Calculated properties

At the r2SCAN+rVV10 level, Ba2Te3 in No. 2 shows a vibrational Helmholtz free energy at 50 K of 13 meV per atom, a vibrational Helmholtz free energy at 100 K of 3 meV per atom, a vibrational Helmholtz free energy at 200 K of -33 meV per atom, a vibrational Helmholtz free energy at 298 K of -81 meV per atom, a vibrational Helmholtz free energy at 600 K of -272 meV per atom and a vibrational Helmholtz free energy at 1000 K of -585 meV per atom.

At the r2SCAN + SOC level, La5AgSe8 in No. 82 shows a conductivity-to-relaxation-time ratio (undoped, a direction, 900 K) of 0.00026 ×10¹⁸ per Ω m s and an intrinsic σ/τ along c at 900 K of 8.4e-05 ×10¹⁸ per Ω m s.

According to r2SCAN+U and HSE06, huntite-type TbFe3(BO3)4 has a max. longitudinal piezo coefficient e of 0.89 C/m2, a maximum longitudinal piezoelectric coefficient d33* of 9.0 pC/N, a largest shear piezoelectric strain coefficient of 21.5 pC/N, an abs(dh) of 0.0 pC/N, an effective g33 along the optimum direction of 65.5 mV m/N and a (k_t²)_max of 2.0 %.

According to r2SCAN, CsK2PdF5 in P4/mbm has a high-frequency dielectric constant of 2.37, a phonon contribution to the static permittivity of 4.08, a refractive index (RI) of 1.54, a n_max − n_min of 0.012, a sub-bandgap reflectance of 0.045 and an electronic polarizability volume of 12.4 Å³ per formula unit.

According to HSE06 + SOC, n-type conduction in Sr2Al2SiO7 in No. 4 has a Seebeck coefficient α for a doping density of 1e+18/cm³ at 300 K of -386 μV/K, a Seebeck coefficient α for a doping density of 1e+19/cm³ at 300 K of -197 μV/K and a Seebeck coefficient α for a doping density of 1e+20/cm³ at 300 K of -60 μV/K.

At the r2SCAN level, Tl3AsO4 in P63 (remark: signs depend on the cell's orientation) shows a piezoelectric constant e14 of -0.02 C/m2, a piezoelectric constant e15 of 0.00 C/m2, a piezoelectric constant e31 of -0.12 C/m2 and a piezoelectric constant e33 of -0.56 C/m2.

At the HSE06 + SOC level, p-type transport in Cu2ZnSiTe3S in No. 8 shows a Seebeck coefficient α for a doping density of 1e+18/cm³ at 600 K of 529 μV/K, a Seebeck coefficient α for a doping density of 1e+19/cm³ at 600 K of 336 μV/K, a Seebeck coefficient α for a doping density of 1e+20/cm³ at 600 K of 180 μV/K and a Seebeck coefficient α for a doping density of 1e+21/cm³ at 600 K of 98 μV/K.

At the r2SCAN+U level, InAlVF6 in No. 149 (remark: without LO-TO splitting) shows a maximum zone-center phonon frequency (no LO-TO splitting) of 568 cm-1.

At the r2SCAN level, Bi2SiO5 in Cmc21 shows a spontaneous polarization of 33.4 μC/cm², an upper-bound estimate of the polarization reversal barrier Eb of 4.1 meV per atom, a polar double-well depth (upper bound) of 4.1 meV per atom, an upper limit of the intrinsic coercive field of 2.2 MV/cm and a nonpolar reference energy per atom above the polar state of 4.1 meV per atom.

At the r2SCAN level, Ho(SeO3)F in P21/c (at 300 K) shows a median mean free path (MFP) of heat-conducting phonons of 24 nm, a median group velocity vg of the heat carriers of 2.3 km s⁻¹ and a median heat-carrier lifetime of 8.4 ps.

At the r2SCAN level, NaBa3BiO6 in No. 167 (T = 600 K) shows an ω at 50% κph accumulation of 44 cm-1 and an ω at 90% κph accumulation of 122 cm-1.

At the r2SCAN + SOC level, holes in 2H-PbI2 in P-3m1 shows a Seebeck coefficient α for a doping density of 1e+18/cm³ at 300 K of 480 μV/K, a Seebeck coefficient α for a doping density of 1e+19/cm³ at 300 K of 293 μV/K, a Seebeck coefficient α for a doping density of 1e+20/cm³ at 300 K of 169 μV/K and a Seebeck coefficient α for a doping density of 1e+21/cm³ at 300 K of 80 μV/K.

At the r2SCAN level, YPd3S4 in Pm-3n shows a dω/dP of the highest-frequency phonon of 5.2 cm-1/GPa, a Grüneisen constant of the highest-frequency vibration of 1.63, a minimum phonon Gruneisen parameter with a low-frequency cutoff of 50 cm-1 of -0.1 and a bulk modulus of elasticity of 115 GPa.

According to r2SCAN and HSE06, TlFe2S3 in No. 11 has a frequency of the most intense IR-active phonon of 321 cm-1, a highest infrared intensity among the vibrational modes of 532 km/mol, a ΣI_IR of 1096 km/mol and a largest ωLO among the polar modes of 408 cm-1.

At the r2SCAN level, Cu3NbSeS3 in No. 160 shows a √⟨u²⟩ per Cartesian component for Cu at 0 K of 0.051 angstrom, a √⟨u²⟩ per Cartesian component for Nb at 0 K of 0.034 angstrom, a √⟨u²⟩ per Cartesian component for Se at 0 K of 0.043 angstrom and a √⟨u²⟩ per Cartesian component for S at 0 K of 0.051 angstrom.

At the r2SCAN level, KZnB3O6 in No. 2 shows an ε(0) of 5.3.